| formula | theory | remark | thermochemical reaction threshold ΔE(0 K) [eV] |
|---|---|---|---|
| the gas-phase ion-pair formation e⁻ + MnO2F → MnO2⁺ + F⁻ + e⁻ | B2GP-PLYP-D3(BJ)//ωB97X-D3(BJ) | not checked against measurements; the double hybrid and the other functionals disagree; a ground state's spin is unsure; spin-contaminated; an electronic state is unsure | 13.14 |